Calculated properties

ThSi2-type YSi2 in I41/amd, (110) surface, 8.3 Å film / HISS (remark: doubtful: it includes the strain energy of another functional's geometry) / surface energy per unit area 0.74 J/m^2
Cu4Hg2SiGeS4Se4 in P1 / DFT (PBEsol) / volume 20.9 Å3/atom
Ti2Pt3(0 1 0) surface in Cmcm, slab thickness = 7.1 Å / rev-vdW-DF2 (remark: doubtful: it includes the strain energy of another functional's geometry) / surface energy per unit area 1.86 J/m^2
Y2RhAl8 in P4/mmm / HSE06 hybrid DFT / near-Fermi-level density of states (DOS, window half-width ≈ 0.4 eV) 0.244 states/eV per atom
HfNb2IrO8 in Cmmm / optB88-vdW / near-Fermi-level density of states (DOS, window half-width ≈ 0.4 eV) 0.146 states/eV per atom
PtTe in R-3m, Ca substituting for Pt, 12.5% Ca / rVV10 / near-Fermi-level density of states (DOS, window half-width ≈ 0.4 eV) 0.571 states/eV per atom
TiV2WSi2 in Pm / r2SCAN+SOC / near-Fermi-level density of states (DOS, window half-width ≈ 0.4 eV) 0.657 states/eV per atom
ZnVO3 in Cmcm, Cl_O defect (4-fold site), 1-in-18 replacement / DFT (PBEsol) / energy of substitution 3.91 eV
NbWMo, (110) film, about 8 Å thick ({10-10} on the underlying hexagonal axes) / optB88-vdW / near-Fermi-level density of states (DOS, window half-width ≈ 0.2 eV) 0.905 states/eV per atom
Hf3ZrS5Te3 in Pm, neutral V_S defect (site 2 of 5), 24-atom simulation cell / HSE06+D3(BJ) (remark: doubtful: the moment doesn't fit the electron count, so bands are partly filled on this k-mesh) / calculated HOMO-LUMO gap 0.000 eV / total spin moment per cell 1.5 μ_B / maximum atom-resolved spin moment 0.250 μ_B
Ca3Hg2As4 in C2/m / PET-OMAD-S (machine-learned potential) / ΔHf -0.75 eV atom⁻¹
TiMo in Pmmn, (100) surface, 4.4 Å film / r2SCAN meta-GGA / surface energy per unit area 2.38 J/m^2
RbCl2(1 0 0) surface in I4/mmm, slab thickness = 4.5 Å / DFT (PBEsol) / ionization potential 6.34 eV
pyrite-type PbO2, Ag_Pb defect, 1-in-8 replacement / r2SCAN meta-GGA / energy of substitution 4.40 eV
TaNb2, slab model of the (001) surface, roughly 10 Å in thickness, outermost Nb sites occupied by V / HSE06 hybrid DFT / near-Fermi-level density of states (DOS, window half-width ≈ 0.2 eV) 0.768 states/eV per atom
ScAlGeSe in I-4m2 / HSE06 hybrid DFT / near-Fermi-level density of states (DOS, window half-width ≈ 0.4 eV) 0.235 states/eV per atom